First-principles data

Task: estimate the rev-vdW-DF2 on r2SCAN+rVV10 geometries result for one Mg atom on free-standing monolayer h-BN with a six-atom hole (one ring) whose 6 rim atoms each carry one H (remark: not checked against measurements).
Answer: through-plane migration barrier across the sheet from the landing site 1.91 eV

Q: What does GGA-PBEsol give for wurtzite GaN alloyed with La at 16.7% of the cation sites ((0001) film, in-plane biaxial strain 0%, a single quasi-random Ga₄₀La₈N₄₈ configuration) (remark: the same calculation in r2SCAN+rVV10 missed its lab check)?
A: The ion-clamped dielectric constant perpendicular to c is 6.81 and the high-frequency dielectric constant parallel to the c axis is 6.91.

Task: estimate the LAK on r2SCAN geometries result for an O atom (bonded to 2 In and 1 Ga; 3.41 Å from the defect) at an O vacancy holding one H (charge +1; as H on metal; the missing O was bonded to 3 In; nearest metals In at 2.0 Å, In at 2.5 Å, Zn at 2.8 Å, In at 2.9 Å and In at 3.3 Å) in amorphous InGaZnO_x (In/Ga/Zn molar ratio 4/2/3) (remark: such values missed their lab check; a learned potential made the glass).
Answer: electric quadrupole coupling constant C_Q of the O-17 nucleus 3.10 MHz

Q: What does r2SCAN+rVV10 give for hydroxylated (1̄11)-oriented monoclinic ZrO₂ with 4.5 bridging OH nm⁻², plus 4.5 adsorbed HF nm⁻² (1.33 nm² surface cell) (remark: a rebuilt layer, which a real surface needn't reach)?
A: The mean Bader charge of added H bonded to 1 O is 0.62 e and the d(H-O), mean for added H bonded to 1 O is 0.970 Å.

Task: estimate the PBEsol ΔSCF on HSE06 geometries result for an Al atom (bonded to 2 O at 1.79 to 1.94 Å and 2 N at 1.87 to 1.89 Å; 2.0 Å from the defect's centre; 0.8 Å into the Al0.25Ga0.75N from the interface at the Ga face (0001) of Al0.25Ga0.75N) at an N vacancy (charge +3; 1.5 Å into the Al0.25Ga0.75N from the interface at the Ga face (0001) of Al0.25Ga0.75N) in a stack of Al₀.₂₅Ga₀.₇₅N(0001) with an overlayer of Al₂O₃ (remark: atoms' shifts narrowly missed their lab check; one small model of the interface; the glass has partly ordered; includes a wider rearrangement of the stack; atoms move off their sites; the frozen core made Al's shifts 12% off in test molecules).
Answer: final-state (screening) contribution to the Al 2p binding energy shift relative to the same atom in the defect-free structure 0.05 eV

Task: estimate the detailed balance with unit sticking on rev-vdW-DF2 result for NiCp2 adsorbed on Ni/Si-terminated NiSi(111) (remark: this method missed its lab check on binding energies).
Answer: log10 k_des (s⁻¹) at 200 °C -0.8, log10 k_des (s⁻¹) at 300 °C 2.6 and log10 k_des (s⁻¹) at 400 °C 5.0

Q: What does LAK on r2SCAN geometries give for an O atom (bonded to 1 In and 2 Zn; 3.93 Å from the defect) at interstitial H (charge +1; as a hydroxyl; nearest metals Zn at 2.4 Å, Zn at 2.5 Å, Zn at 2.5 Å, Zn at 2.6 Å and Zn at 2.7 Å) in amorphous InZnO_x (In/Zn = 1/5) (remark: such values missed their lab check; a learned potential made the glass; includes a lasting rearrangement of the glass; the sign means little, as η is near 1)?
A: The electric quadrupole coupling constant C_Q of the O-17 nucleus is 3.08 MHz.

Task: estimate the HSE result for Y:HfO₂, tetragonal P42/nmc, 6.25% cation-site substitution with 1.56% compensating and 3.12% additional uncompensated O-site vacancies (stress-free, Hf₃₀Y₂O₆₁ SQS supercell, one configuration) (remark: not checked against measurements; the tetragonal cell is distorted, and is tetragonal only on average).
Answer: min(apc, bpc, cpc) 5.077 Å, intermediate axis length of the pseudocubic unit cell 5.079 Å and longest pseudocubic axis 5.166 Å

Task: estimate the rev-vdW-DF2 result for the surface reaction NbCl₂_ads + H_ads → NbCl_ads + HCl_ads on Si-terminated NbSi₂(101̄2) (remark: this method puts whole depositions too far uphill; the surface itself rearranges).
Answer: ΔE_rxn (species adsorbed separately) 1.54 eV

Q: What does r²SCAN give for Ga migration by the vacancy mechanism in diamond cubic Si (space group Fd-3m) (path: the lowest for long-range travel, on Si's site, paired with a vacancy of Si, charge 0) (remark: this method missed its lab check)?
A: The ΔVm (> 0 if the migration barrier rises under compression) is -12.8 Å³, the dE_m/dε for in-plane biaxial strain, (001) plane (ε > 0 in tension, min. over orientations) is 78 meV/%, the dE_m/dε for in-plane biaxial strain, (001) plane (ε > 0 in tension, max. over orientations) is 115 meV/%, the minimum strain derivative of the migration barrier over orientations, uniaxial stress along [110] (tensile strain positive) is -34 meV/% and the largest (most positive) strain coefficient of the migration energy among orientations, under uniaxial tension along [110] is 117 meV/%.

Task: estimate the B3LYP-D4/C-PCM with no outer waters result for aqueous [Zr(NO3)(OH)3(H2O)2] (distorted octahedral, singlet, ligand bound by 1 O; ligand, in any protonation state: nitrate).
Answer: bond length r(O-H) at the H bearing the most positive charge 0.971 Å, vibrational ZPE 263.1 kJ/mol and ligancy of Zr 6

Q: What does r2SCAN+rVV10 give for the reaction La-O + H2O → La-OH + H-O of one molecule with one La-O bond in La₂Si₂O₇ glass (at one 2.43 Å bond picked as typical, with the attacked La bonded to 8 O, and the leaving O to 1 Si and 2 La at angles of 108° and 157° to the bond, before the molecule comes) (remark: a learned potential made the glass)?
A: The atoms-in-molecules (AIM) charge on the La undergoing attack is 2.26 e and the QTAIM charge of the leaving O atom is -1.55 e.

Q: What does LDA give for anatase TiO2 with 2 Si for Ti in 8 formula units (one quasi-random cell, stress-free, space group C2/m, the ideal anatase cell's axes a ≤ b, single domain at 0 K and fixed strain) (remark: the same calculation in r2SCAN+rVV10 missed its lab check)?
A: The effective dielectric constant along the b axis over a ±1 MV/cm field range is 31.0, the electric-field-induced polarisation in the b direction under 1 MV/cm is 2.66 μC/cm2 and the volumetric capacitive energy density at 1 MV cm⁻¹ along b is 1.33 J/cm³.

Q: What does HISS give for the Zn_Ga-O_P complex in GaP (spin magnetic moments of 1 and 0 μB in charge states -1 and -2, respectively) (remark: one charge is never the lowest (negative U); the pair isn't bound at some charges; such values missed their lab check)?
A: The E(q = -1, Req of q = -2) − E(q = -1, Req of q = -1) is 1.45 eV and the E(q = -2, Req of q = -1) − E(q = -2, Req of q = -2) is 0.50 eV.

Task: estimate the r²SCAN result for an O atom (neighbours Ga at 1.82 Å (which has 4 O), Zn at 1.98 Å (4 O), Zn at 1.99 Å (4 O); 2.93 Å from the defect) at an O vacancy holding one H (charge -1; as H on metal; the missing O was bonded to 1 In, 1 Ga and 2 Zn; nearest metals Zn at 1.6 Å, In at 1.6 Å, Zn at 2.1 Å, Zn at 2.4 Å and Ga at 2.9 Å) in amorphous In-Ga-Zn oxide (In:Ga:Zn = 1:1:4) (remark: not checked against measurements; a learned potential made the glass; it may ionize in a larger cell; metals trap two of the electrons, and in HSE06 such forms are almost never as stable as charge +1; without the cell's charged background, about 0.2 eV higher per unit of positive charge; with the core hole its sign may differ).
Answer: initial-state O 1s binding energy relative to the average for oxygen in the defect-free film 0.07 eV and initial-state O 1s core-level binding energy shift relative to the same atom in the defect-free structure -0.69 eV

Task: estimate the HSE result for the v_Ga-v_As complex in CuAu-I ordered In₀.₅Ga₀.₅As (space group No. 115) (atomically ordered alloy, global-minimum geometry for each charge state q) (remark: not checked against measurements).
Answer: defect relaxation volume for q = 0 2.6 Å³, rate of change of formation energy with (001) in-plane biaxial tensile strain at charge 0 -35 meV/%, min. dE_f/dε over orientations (uniaxial stress ∥ [100], tetragonal cell, tensile ε > 0, q = 0) -33 meV/% and upper limit over orientations of the formation energy vs. tensile strain slope, [100] uniaxial stress in the tetragonal setting, charge 0 -1 meV/%